{"compound": "Ir2Rh3Mg", "space_group": "C2/m", "method": "r2SCAN", "field gradient Vzz (Ir) [×10²¹ V/m²]": -3.96, "field gradient's asymmetry (Ir)": 0.83}
{"compound": "PtNiGe2", "space_group": "P2_1/m", "method": "r2SCAN", "field gradient Vzz (Pt) [×10²¹ V/m²]": 10.1, "field gradient's asymmetry (Pt)": 0.42}
{"compound": "CuLa6As2", "space_group": "P-62m", "method": "r²SCAN+rVV10", "field gradient Vzz (Cu) [×10²¹ V/m²]": 0.84, "field gradient's asymmetry (Cu)": 0.15, "quadrupole coupling size (Cu) [MHz]": 4.49, "highest NQR line (Cu) [MHz]": 2.25, "field gradient Vzz (As) [×10²¹ V/m²]": -1.59, "field gradient's asymmetry (As)": 0.07}
{"compound": "CuAgAuZn2", "space_group": "Cmcm", "method": "r2SCAN", "field gradient Vzz (Au) [×10²¹ V/m²]": -4.96, "field gradient's asymmetry (Au)": 0.79, "quadrupole coupling size (Au) [MHz]": 65.6, "highest NQR line (Au) [MHz]": 36.0}
{"compound": "IrV2Nb", "space_group": "Ama2", "method": "r2SCAN", "field gradient Vzz (Ir) [×10²¹ V/m²]": -1.35, "field gradient's asymmetry (Ir)": 0.03}
{"compound": "Cs8AuI3Br4", "space_group": "R-3m", "method": "r²SCAN+rVV10", "field gradient Vzz (Au) [×10²¹ V/m²]": 1.33, "field gradient's asymmetry (Au)": 0.00, "quadrupole coupling size (Au) [MHz]": 17.6, "highest NQR line (Au) [MHz]": 8.81}
{"compound": "IrBi4Br2", "space_group": "C2/m", "method": "r²SCAN+rVV10", "field gradient Vzz (Ir) [×10²¹ V/m²]": 6.11, "field gradient's asymmetry (Ir)": 0.56, "quadrupole coupling size (Ir) [MHz]": 121, "highest NQR line (Ir) [MHz]": 63.4}
{"compound": "IrNi4V", "space_group": "C2/m", "method": "r2SCAN", "field gradient Vzz (Ir) [×10²¹ V/m²]": 8.59, "field gradient's asymmetry (Ir)": 0.59}
{"compound": "Ba7Pt3", "space_group": "P63mc", "method": "r2SCAN", "field gradient Vzz (Pt) [×10²¹ V/m²]": 10.3, "field gradient's asymmetry (Pt)": 0.00}
{"compound": "ZnPt2Y", "space_group": "Pnma", "method": "r2SCAN", "field gradient Vzz (Pt) [×10²¹ V/m²]": -13.9, "field gradient's asymmetry (Pt)": 0.60}
{"compound": "Ni2IrZn3", "space_group": "P-3m1", "method": "r2SCAN", "field gradient Vzz (Ir) [×10²¹ V/m²]": -1.63, "field gradient's asymmetry (Ir)": 0.00, "quadrupole coupling size (Ir) [MHz]": 32.2, "highest NQR line (Ir) [MHz]": 16.1}
{"compound": "AuPtPdNi", "space_group": "P4mm", "method": "r2SCAN", "field gradient Vzz (Pt) [×10²¹ V/m²]": 1.77, "field gradient's asymmetry (Pt)": 0.00, "field gradient Vzz (Au) [×10²¹ V/m²]": 1.14, "field gradient's asymmetry (Au)": 0.00}